Calculated properties

| Crystal | Symmetry | Functional | Result | experimental value |
|---|---|---|---|---|
| rhombohedral strontium ferrate(IV) (SrFeO₃) | #166 | r2SCAN+U | ρ_calc 5.29 g/cm3 | SrFeO3 (perovskite, Pm-3m): density = 5.488 g/cm³ (from unit-cell volume) |
| hexagonal LaFe₃Ni₂ intermetallic | #191 | r2SCAN | ρ_calc 7.68 g/cm3; energy relative to competing phases 132 meV per atom; atomisation energy per atom 4.55 eV/atom; total density of states (TDOS) at EF 0.85 per eV per atom | - |
| tetragonal CrPd₃Zn₂ intermetallic | #123 | PBE | ρ_calc 9.57 g/cm3; energy relative to competing phases 42 meV per atom; atomisation energy per atom 3.29 eV/atom; total density of states (TDOS) at EF 0.65 per eV per atom | - |
| MgCoMnF6 | Pnc2 | r2SCAN+U | ρ_calc 3.96 g/cm3; energy relative to competing phases 14 meV per atom | - |